First-principles data

Crystal  Symmetry  Case  Method  Remark  Result
hydroxylated m-HfO$_2$(-111) (2.3 terminal OH and 2.3 μ-OH per nm²)  -  band of the C-H stretch of CH3 bonded to Al and Hf (the higher in wavenumber of 2 such; one mode per cell) at the reacting site after the step O-H* + AlMe3 → O-AlMe2* + CH4, 1.3 nm² cell  DFT (PBEsol)  such values missed their lab check in r2SCAN+rVV10; the product may have lower forms  harmonic frequency 2946 1/cm
monoclinic ZrO2  P21/c  Ti on Zr's site next to a vacancy of O, in its lowest form at each charge  HSE06 hybrid DFT  the supercell may bias an open shell's anisotropy; not checked against measurements  lowest diagonal component of the elastic dipole tensor in its principal axes, for charge state +1 and a Fermi level at the valence band edge (positive if it swells the crystal) -9.7 eV; intermediate principal value of the force dipole tensor (elastic dipole, positive for dilation of the crystal) in the +1 charge state, E$_F$ at the valence band top -3.0 eV; P$_1$ in the +1 charge state for E$_F$ = E$_v$ (elastic dipole principal values ordered P$_1$ ≥ P$_2$ ≥ P$_3$, positive for dilatation of the crystal) -1.6 eV
MgAl$_2$O$_4$ in non-crystalline form  -  one Kr atom, at one cell's lowest site, centred 2.31 Å from the nearest atom of the undisturbed glass, closest contact Kr to Mg 2.60 Å, at rest  r²SCAN+rVV10  a learned potential made the glass; bonds of the glass change  net charge on the Kr atom by Bader partitioning -0.02 e; maximum atomic displacement of the glass 0.46 Å; energy cost of deforming the glass 0.48 eV
Ge-Si bond breaking by HF(aq) in SiGe modeled as a GeH$_2$F-SiH$_3$ cluster  -  3 further explicit waters, etchant at 1 mol/L, direct path with no adduct  LC-ωPBE-D3(BJ)/SMD//B3LYP-D4  this method missed its lab check; ωB97M-V's barriers for Ge and SiGe are far above those from measured etch rates  Gibbs free energy barrier at 25 °C (largest rise from the reactants or any preceding minimum) 169.3 kJ mol⁻¹; decadic logarithm of the Eyring–Polanyi rate per bond in s⁻¹ at 25 °C with etchant at 1 mol dm⁻³ -16.9
reaction CH$_3$CH(CH$_3$)OH* → CH$_3$CH(CH$_3$)O* + H* on Ru(0001) precovered with 1.3 COD per nm²  -  1.59 nm² cell, cod: 1,5-cyclooctadiene  r²SCAN+rVV10//rev-vdW-DF2  the same calculation in rev-vdW-DF2 missed its lab check on clean surfaces' barriers; the clean surface's cell may differ in width  transition-state energy relative to that on the clean surface, both referenced to the gas phase 0.03 eV
the gas-phase ligand exchange MoHCl3 + AlH3 → MoH2Cl2 + AlH2Cl  -  -  r²SCAN-D4//ωB97X-D3(BJ)  not checked against measurements  H(products) − H(reactants) at 298 K -18.4 kJ mol⁻¹
MoP (molybdenum phosphide)  P-6m2  Os$_{P}$, rich limits set by the pure elements or spontaneous vacancies, ignoring other compounds  optB86b-vdW on r²SCAN geometries  not checked against measurements  dissolution energy of Os from bulk Os (Mo-rich) 3.58 eV; dissolution energy of Os from bulk Os (P-rich) 4.96 eV
amorphous InGaZnO_x (In/Ga/Zn molar ratio 2/1/2)  -  O atom (neighbours Ga at 1.84 Å (which has 4 O), Zn at 2.00 Å (4 O), Zn at 2.07 Å (3 O), Zn at 2.28 Å (4 O); 2.63 Å from the defect) at interstitial H (charge -1; as H on metal; nearest metals Zn at 1.7 Å, Zn at 1.7 Å, In at 3.2 Å, In at 3.2 Å and Zn at 3.5 Å)  LAK on r²SCAN geometries  such values missed their lab check; a learned potential made the glass; usually not the lowest form at this charge  ¹⁷O quadrupole coupling constant (C_Q) 3.94 MHz; EFG asymmetry parameter η 0.78
amorphous HfO$_2$ on an amorphous InGaZnO$_4$ substrate  -  O atom (bonded to 2 Zn at 1.85 to 1.87 Å and 1 In at 2.01 Å; 3.8 Å from the defect's centre; at the interface) at an O vacancy with added F (charge +1; 0.8 Å into the amorphous InGaZnO4 from the interface) in a stack  r²SCAN ΔSCF on HSE06 geometries  atoms' shifts narrowly missed their lab check; one small model of the interface; includes a wider rearrangement of the stack; atoms move off their sites  core-level O 1s binding-energy shift (relative to the mean line inside the atom's own layer without the defect) -0.37 eV
Sc_Si in ScSi(010) (Sc termination, depth 0.4 Å)  -  axes c < a < b  BEEF-vdW on rescaled rev-vdW-DF2 geometries  the same calculation in rev-vdW-DF2 missed its lab check on pure metals; run without spin, though it may be magnetic  substitutional energy of Sc at the Si site (μ_Sc and μ_Si from the pure solids) 2.56 eV
a-InGaZnO$_4$ with 6.9 surface OH sites per nm²  -  band of the O-H stretch of weakly hydrogen-bonded OH bonded to two Zn (one mode per cell) at the reacting site after the step O-H* + HfCl4 → O-HfCl3* + HCl, 1.2 nm² cell  r²SCAN+rVV10  one small patch, and a learned potential made the glass; the product may have lower forms  ⟨d⟩ of the stretching bonds 0.966 Å; k$_∥$ (Cartesian, interatomic, along the bond) 47.6 eV/Å²; HB length (H...Cl) 2.45 Å
bare MgO(100)  -  etch step SF4(g) → F (on 1 Mg) + SF3 (on 2 Mg and 1 O), with the surface's Mg-O parted (SF4 breaking its S-F bond), 1.41 nm² cell  RPBE//r²SCAN+rVV10  not checked against measurements; the adsorbed state is a chemically bound adduct; the path starts from an adduct  energy of adsorption before reaction (negative = favourable) -0.37 eV
4H-silicon carbide  P6$_3$mc  (B$_{C}$–Cl$_{C}$) defect complex, 4H polytype, charge +1, spin 1/2, on the hexagonal site of C and the quasi-cubic site of C, about Cs symmetry, nucleus: Si with 4 C at 1.88 to 1.91 Å and 1 Si at 2.61 Å, 2.61 Å from the atom with the most spin  PBEsol on HSE06 geometries  -  spin density integrated over the atom's Voronoi cell 0.050 electrons
gas-phase dissociative ionization e⁻ + SnH(NMe2)2 → Sn(NMe2)2 + H⁺ + 2 e⁻  -  -  CCSD(T)//ωB97X-D3(BJ)  not checked against measurements  thermochemical reaction threshold ΔE(0 K) 14.71 eV
BN  F-43m  interstitial Ti, neutral, 1e20 defects/cm³  PBEsol (partly with r²SCAN force constants) + T-matrix and Boltzmann transport  the same calculation in r2SCAN missed its lab check; from a small supercell, whose images affect the defect strongly  reduction in lattice thermal conductivity at 300 K 67 %; additional thermal resistivity at 300 K 2.4 m K/kW
clean Pd(111) surface  -  C atom (bonded to 3 H and C) of intact adsorbed acetic acid, coverage 0.95 per nm²  r²SCAN on r²SCAN+rVV10 geometries  the hole is probably overscreened in this small cell; a charge-transfer final state, so the main line may lie higher  q$_{Bader}$(C) with the core hole (hole charge included) -1.11 e; increase in the adsorbate's Bader electron population with the core hole (an overestimate of the charge transfer) 0.43